Calculated properties

r²SCAN predicts that the bcc W Σ5 (210)[001] symmetrical tilt grain boundary containing Mg (number of solute atoms per unit GB area = 1.11 nm⁻²) (remark: this method missed its lab check) has a segregation energy from its most stable site in bulk W (negative if bound) (most stable site) of -0.90 eV.